β-trisilicon tetranitride, B_Si-B_Si complex, q = -1, S = 1/2, approximate Cs symmetry / hybrid DFT (HSE06) / net unpaired spin on all boron atoms combined -0.02 electrons / net unpaired spin on all nitrogen atoms combined 1.02 electrons / net unpaired spin on all silicon atoms combined 0.01 electrons
4H-SiC in P63mc, interstitial B, 4H polytype, charge +2, spin 1/2, about C3v symmetry / hybrid DFT (HSE06) / net unpaired spin on all boron atoms combined 0.43 electrons / net unpaired spin on all carbon atoms combined 0.31 electrons / net unpaired spin on all silicon atoms combined 0.26 electrons
hexagonal boron nitride, H_i-H_i complex, at the experimental lattice constants, +1 charge state, spin-1/2, near-Cs symmetry / r²SCAN on HSE06 geometries (remark: this charge is never the stable one) / net unpaired spin on all boron atoms combined 0.09 electrons / net unpaired spin on all hydrogen atoms combined 0.33 electrons / net unpaired spin on all nitrogen atoms combined 0.57 electrons
zinc-blende SiGe, B_Si-V_Si complex, chemically ordered alloy, spin-1 defect in charge state -1 with nearly Cs symmetry / r²SCAN on HSE06 geometries / net unpaired spin on all boron atoms combined 0.01 electrons / net unpaired spin on all germanium atoms combined 1.32 electrons / net unpaired spin on all silicon atoms combined 0.67 electrons
alpha-quartz SiO2 in P3221, B on Si's site next to interstitial Cu, charge -1, spin 1/2, about C2 symmetry / r²SCAN on HSE06 geometries (remark: this charge is never the stable one) / net unpaired spin on all boron atoms combined 0.00 electrons / net unpaired spin on all copper atoms combined 0.33 electrons / net unpaired spin on all oxygen atoms combined 0.45 electrons / net unpaired spin on all silicon atoms combined 0.22 electrons
sinoite (disilicon dinitride oxide), B_Si center, q = 0, S = 1/2, approximately C1 symmetry / DD-PBE0 on HSE06 geometries / net unpaired spin on all boron atoms combined -0.01 electrons / net unpaired spin on all nitrogen atoms combined 0.94 electrons / net unpaired spin on all oxygen atoms combined 0.07 electrons / net unpaired spin on all silicon atoms combined 0.00 electrons